{"formula": "calcium zirconium borate (CaZr(BO3)2)", "sg": "R-3, #148", "case": "mobile electrons", "xc": "HSE06+SOC", "Seebeck coefficient at 600 K (doping 1e+18 per cm³) [μV/K]": -757, "Seebeck coefficient at 600 K (doping 1e+19 per cm³) [μV/K]": -559, "Seebeck coefficient at 600 K (doping 1e+20 per cm³) [μV/K]": -362, "Seebeck coefficient at 600 K (doping 1e+21 per cm³) [μV/K]": -171}
{"formula": "rock-salt HfC", "sg": "Fm-3m", "xc": "PBEsol+SOC", "plasma energy [eV]": 3.3, "root mean square Fermi speed [×10⁶ m/s]": 0.63, "coupling weighted logarithmic mean phonon energy [meV]": 38, "coupling weighted root mean square phonon energy [meV]": 53, "lambda times mean square phonon energy [meV²]": 470, "phonon energy below which half of lambda lies [meV]": 60}
{"formula": "CoIn3", "sg": "P4_2/mnm, #136", "case": "mobile electrons", "xc": "r2SCAN+SOC", "remark": "The undoped crystal's own electrons and holes change the coefficient by 10 μV/K or more up to 10²¹ per cm³ at 300 K, up to 10²¹ at 600 K and up to 10²¹ at 900 K, and the second set's often at heavier doping and lower temperature too. Those values hang on the overlap, and on giving electrons and holes the same relaxation time", "Seebeck coefficient at 300 K (doping 1e+18 per cm³) [μV/K]": -6, "Seebeck coefficient at 300 K (doping 1e+19 per cm³) [μV/K]": -6, "Seebeck coefficient at 300 K (doping 1e+20 per cm³) [μV/K]": -5, "Seebeck coefficient at 300 K (doping 1e+21 per cm³) [μV/K]": -11}
{"formula": "K2Na3P3O10", "sg": "C2/c", "xc": "DFT-r2SCAN", "electron Frohlich coupling": 3.96, "electron polaron binding [meV]": 190, "electron polaron mass [m_e]": 1.4, "hole Frohlich coupling": 11.0, "mean longitudinal polar phonon [meV]": 45}
{"formula": "BaSrTa2O7", "sg": "Immm, #71", "case": "at 300 K", "xc": "DFT-r2SCAN", "cubic forces at classical thermal displacements percent of harmonic": 14, "four phonon percent of heat carrying phonons scattering": 7, "tunnelling percent of conductivity": 13}
{"formula": "Fe12O13", "sg": "P1, #1", "xc": "r2SCAN+U", "mean on site force constant (Fe) [N/m]": 162, "mean on site force constant (O) [N/m]": 152}
{"formula": "Sr(ClO4)2·4H2O", "sg": "P-1, #2", "case": "mobile electrons", "xc": "r2SCAN+SOC", "Seebeck coefficient at 600 K (doping 1e+18 per cm³) [μV/K]": -511, "Seebeck coefficient at 600 K (doping 1e+19 per cm³) [μV/K]": -315, "Seebeck coefficient at 600 K (doping 1e+20 per cm³) [μV/K]": -138}
{"formula": "tungsten trioxide (WO3)", "sg": "P2_12_12_1, #19", "xc": "DFT-r2SCAN", "refractive indices for light polarised (along a)": 2.345, "refractive indices for light polarised (along b)": 2.440, "refractive indices for light polarised (along c)": 2.140, "observed": "WO3 (P21/c): refractive index = 2.3, refractive index = 2.5 (single crystal, 298 K, mean of principal indices, modified Chaulnes method)"}
{"formula": "Ca2VO3(AsO4)", "sg": "Cm, #8", "case": "mobile electrons", "xc": "HSE06+SOC", "remark": "The electrons are so heavy that they may hop rather than move in bands, which the calculation assumes", "Seebeck coefficient at 300 K (doping 1e+18 per cm³) [μV/K]": -809, "Seebeck coefficient at 300 K (doping 1e+19 per cm³) [μV/K]": -611, "Seebeck coefficient at 300 K (doping 1e+20 per cm³) [μV/K]": -413, "Seebeck coefficient at 300 K (doping 1e+21 per cm³) [μV/K]": -218}
{"formula": "Y3BiO3", "sg": "C2/m, #12", "case": "p-type transport", "xc": "HSE06+SOC", "Seebeck coefficient at 300 K (doping 1e+18 per cm³) [μV/K]": 526, "Seebeck coefficient at 300 K (doping 1e+19 per cm³) [μV/K]": 329, "Seebeck coefficient at 300 K (doping 1e+20 per cm³) [μV/K]": 143, "Seebeck coefficient at 300 K (doping 1e+21 per cm³) [μV/K]": 28}
{"formula": "Ag2MgGeS4", "sg": "Pmn2_1, #31", "xc": "DFT-r2SCAN", "electron Frohlich coupling": 0.501, "electron polaron binding [meV]": 19, "electron polaron mass [m_e]": 0.26, "hole Frohlich coupling": 1.11, "hole polaron binding [meV]": 43, "hole polaron mass [m_e]": 1.3}
{"formula": "Ba3NiNb2O9", "sg": "P-3m1", "xc": "r2SCAN+U", "remark": "without LO-TO splitting", "top optical phonon [cm-1]": 786}
{"formula": "La3MnAlS7", "sg": "P6_3, #173", "case": "at 300 K", "xc": "DFT-r2SCAN", "median free path (heat carriers) [nm]": 57, "median speed (heat carriers) [km/s]": 2.5, "median lifetime (heat carriers) [ps]": 15}
{"formula": "hexagonal NiSe", "sg": "P63/mmc", "case": "at 600 K", "xc": "DFT-r2SCAN", "lattice thermal conductivity (a) [W/(m K)]": 2.5, "lattice thermal conductivity (b) [W/(m K)]": 2.5, "lattice thermal conductivity (c) [W/(m K)]": 2.5}
{"formula": "niobium trisulfide-HP", "sg": "P2_1/m, #11", "case": "at 300 K", "xc": "r2SCAN+rVV10", "median speed (heat carriers along the best direction) [km/s]": 2.5, "median lifetime (heat carriers along the best direction) [ps]": 10}
{"formula": "Au2InGaO6", "sg": "C2/c, #15", "case": "at 300 K", "xc": "DFT-r2SCAN", "median free path (heat carriers) [nm]": 14, "median speed (heat carriers) [km/s]": 2.6, "median lifetime (heat carriers) [ps]": 5.0}
{"formula": "perovskite mercury titanate", "sg": "R-3c, #167", "xc": "r2SCAN+SOC", "undoped Seebeck coefficient (a, 900 K) [μV/K]": -702, "undoped Seebeck coefficient (c, 900 K) [μV/K]": -378}
{"formula": "D022 vanadium trialuminide", "xc": "DFT-r2SCAN", "remark": "may be too low, without LO-TO splitting", "highest phonon frequency [cm-1]": 440}
{"formula": "SrIn2N2", "sg": "P6_3/mmc, #194", "case": "at 300 K", "xc": "DFT-r2SCAN", "median free path (heat carriers) [nm]": 41, "median speed (heat carriers) [km/s]": 2.6, "median lifetime (heat carriers) [ps]": 16}
{"formula": "gudmundite (FeSbS)", "xc": "DFT-r2SCAN", "rms displacement at 298 K (Fe, a) [Å]": 0.055, "rms displacement at 298 K (Fe, b) [Å]": 0.055, "rms displacement at 298 K (Fe, c) [Å]": 0.055, "rms displacement at 298 K (Sb, a) [Å]": 0.061, "rms displacement at 298 K (Sb, b) [Å]": 0.060, "rms displacement at 298 K (Sb, c) [Å]": 0.061}
{"formula": "Sr2RuO5", "sg": "Pnma", "xc": "DFT-r2SCAN", "energy of formation [eV/atom]": -2.16}
{"formula": "eitelite Na2Mg(CO3)2", "xc": "DFT-r2SCAN", "highest phonon frequency [cm-1]": 1592, "highest longitudinal phonon frequency at gamma [cm-1]": 1592, "mean phonon frequency [cm-1]": 528, "Debye temperature of the mean phonon frequency [K]": 1013, "widest phonon gap [cm-1]": 301, "zero point energy [meV/atom]": 98.2}
{"formula": "ZrSiTe4", "sg": "Cmc2_1, #36", "case": "at 300 K", "xc": "r2SCAN+rVV10", "frequency below which heat is carried in 100 nm grains (50%) [cm-1]": 47, "frequency below which heat is carried in 100 nm grains (90%) [cm-1]": 92}
{"formula": "MgAs2", "sg": "I4122", "case": "electrons", "xc": "r2SCAN+SOC", "Seebeck coefficient at 600 K (doping 1e+18 per cm³) [μV/K]": -385, "Seebeck coefficient at 600 K (doping 1e+19 per cm³) [μV/K]": -209, "Seebeck coefficient at 600 K (doping 1e+20 per cm³) [μV/K]": -138}